Li6 O1 Te2 (Fm$\bar{3}$m, #225) by r2SCAN → electron band mass 0.39 m0
As1 Ge1 K1 (P6$_3$mc, #186) by HSE06 → calculated band gap E$_g$ 0.87 eV
Ti2NSb (P63/mmc) by r2SCAN → basal-plane resistivity due to electron-phonon scattering at 300 K 19.23 uOhm cm, phonon-limited resistivity along the c axis at 300 K 22.14 uOhm cm, dimensionless electron–phonon coupling λ$_{el}$-ph 0.406, mean free path of electrons at 300 K 6.647 nm
titanium indium oxide Ti$_3$InO (Pm$\bar{3}$m, #221) by LDA → near-Fermi-level density of states (DOS, window half-width ≈ 0.4 eV) 1.305 states/eV per atom, largest local spin magnetic moment μ$_{spin}$ 0.000 μ_B
Br1 Sb1 Se1 (P3m1, #156) by r2SCAN+D3(BJ) → lowest ω$_{opt}$(Γ) (< 0 if imaginary) 72.97 1/cm, Tr(κ$_L$)/3 at 300 K 1.750 W/(m K), κ$_{lat}$ ⊥ c at 300 K 2.286 W/(m K), directionally averaged lattice thermal conductivity at 300 K without isotope scattering 1.756 W/(m K)
Nb1 Pt2 S6 Se2 Ta1 (Cm, #8), ε$_{biax}$ = -4.5% in the (001) plane by HSE06+D3(BJ) → calculated band gap E$_g$ 0.00 eV
Zr$_4$RuRh intermetallic (P4/mmm, #123) by PBEsol → bulk modulus K 148 GPa
Cd1 Hg1 Mg1 S4 Zn1 (Pm, #6) by PET-MAD-S 1.6 (machine-learned potential) → volume 23.3 Å^3/atom
CdSn4S5 (R-3m) by LDA (remark: doubtful: it includes the strain energy of another functional's geometry) → formation energy from the elements -0.53 eV atom⁻¹
O2 Si1 (C222$_1$, #20), +4.5% axial strain in the [001] direction by HSE06 (remark: doubtful: the cell's symmetry or starting geometry may have kept it from a lower structure) → calculated band gap E$_g$ 7.34 eV [experiment: unstrained O2 Si1 (phase not stated): band gap = 9.0 eV (300 K)]
LaYRh$_2$ intermetallic (Pm, #6) by HSE12+SOC → volume 22.1 Å^3/atom
magnesium vanadium oxide Mg$_3$V$_2$O$_8$ (Cmce, #64), biaxially strained by +1% in the (001) plane, cell otherwise fixed by DD-RSH-CAM → calculated band gap E$_g$ 6.93 eV [experiment: unstrained Mg3V2O8 (Cmce): optical gap = 3.85 eV (fundamental absorption boundary, optical absorption)]
Pd$_4$Au intermetallic (Fmmm, #69) by PBEsol → calculated band gap E$_g$ 0.00 eV
F3 S2 Se1 Y3 (R32, #155) by SevenNet-l3i5 (machine-learned potential) → formation energy from the elements -2.92 eV atom⁻¹
B3 N4 Sc1 (P$\bar{4}$m2, #115), lattice parameters set to AlB$_3$N$_4$ values by r2SCAN → mean nearest-neighbor separation 1.609 Å, mean bond length between the Sc site and its 4 nearest neighbours 1.946 Å
IrGaAl$_2$ intermetallic (Cmcm, #63) by BEEF-vdW → volume 15.7 Å^3/atom